DFT results

V_O + 1H defect complex in low-density a-InGaZnO4, ρ = 5.53 g cm⁻³ (site average) was studied in HSE06 (relaxed in HSE06) + transition-state theory with r2SCAN prefactors (remark: a learned potential made the glass; not checked against measurements), where its log10 of the lowest-barrier hop's rate per second (charge +1, H moves among the metals, at 100 °C) equals -5.7, its log10 of the lowest-barrier hop's rate per second (charge +1, H moves among the metals, at 250 °C) equals -0.2 and its log10 of the lowest-barrier hop's rate per second (charge +1, H moves among the metals, at 400 °C) equals 2.9.